Calculated properties

Compound; System; Method; Remark; Removal energy of the most easily removed site found, with surface species providing any ligands [eV]
Cl adsorbed on clean Si(100)-p(2×2) with tilted dimers, 6.8 atoms/nm²; removal of one surface atom as SiCl(g), A = 1.18 nm² per surface cell; rev-vdW-DF2//r2SCAN+rVV10; "not checked against measurements; an upper bound"; 5.73